First-principles data

According to r2SCAN, an O atom (bonded to 2 Ga and 2 Zn; to 2 Ga and 1 Zn without the defect; 3.43 Å from the defect) at interstitial H (charge -1; as a hydroxyl; nearest metals Ga at 2.4 Å, Zn at 2.5 Å, In at 2.5 Å, Zn at 3.0 Å and In at 3.0 Å) in amorphous InGaZnO4 of low density (4.75 g/cm³) (remark: not checked against measurements; a learned potential made the glass; it may ionize in a larger cell; metals trap two of the electrons, and in HSE06 such forms are almost never as stable as charge +1; without the cell's charged background, about 0.2 eV higher per unit of positive charge; with the core hole its sign may differ) has an initial-state O 1s binding-energy shift (relative to its element's mean in the defect-free film) of -0.02 eV and an initial-state O 1s binding-energy shift (relative to the same atom without the defect) of -0.18 eV.